DFT results

crystal; functional; remark; result
gas-phase reaction Rh(CH2CHCH2)(CO)2 → Rh(CO)2 + CH2CHCH2; r2SCAN+rVV10//PBE0-D3(BJ); not checked against measurements; ΔH_rxn at 298 K 314.1 kJ mol⁻¹
gas-phase reaction Ru(C2H5)Cp(CO)2 → Ru(C2H5)Cp(CO) + CO; CCSD(T)//PBE0-D3(BJ); the same calculation in ωB97M-V missed its lab check; ΔH_rxn at 298 K 140.3 kJ mol⁻¹
gas-phase reaction AlH2Cp → AlH + CpH; RPBE//PBE0-D3(BJ); the same calculation in ωB97M-V missed its lab check; ΔH_rxn at 298 K 171.0 kJ mol⁻¹
gas-phase reaction Pb(OEt)4 → PbH(OEt)3 + MeCHO; ωB97M-V//PBE0-D3(BJ); not checked against measurements; "heat of reaction at 298 K (ΔH, negative if exothermic) 41.0 kJ mol⁻¹; G(products) − G(reactants) at 298 K and 1 bar -12 kJ mol⁻¹; G(products) − G(reactants) at 500 K and 1 bar -52 kJ mol⁻¹; G(products) − G(reactants) at 700 K and 1 bar -91 kJ mol⁻¹"
gas-phase reaction Si(NMe2)3(NEtMe) → SiH(NMe2)3 + MeN=CHMe; ωB97M-V//PBE0-D3(BJ); not checked against measurements; "heat of reaction at 298 K (ΔH, negative if exothermic) 150.0 kJ mol⁻¹; G(products) − G(reactants) at 298 K and 1 bar 93 kJ mol⁻¹; G(products) − G(reactants) at 500 K and 1 bar 53 kJ mol⁻¹; G(products) − G(reactants) at 700 K and 1 bar 14 kJ mol⁻¹"
metathesis reaction SiBr4 + Al(CH3)3 → SiBr3CH3 + Al(CH3)2Br in the gas phase; CCSD(T)//ωB97X-D3(BJ); not checked against measurements; heat of reaction ΔH at 298 K -112.2 kJ mol⁻¹
gas-phase reaction CH2C(NH2)NH2 → CHCNH2 + NH3; ωB97M(2)//PBE0-D3(BJ); not checked against measurements; ΔH_rxn at 298 K 160.7 kJ mol⁻¹
gas-phase reaction CH3C(CH2)CH3 → CH3CCH2 + CH3; ωB97M(2)//PBE0-D3(BJ); not checked against measurements; ΔH_rxn at 298 K 421.8 kJ mol⁻¹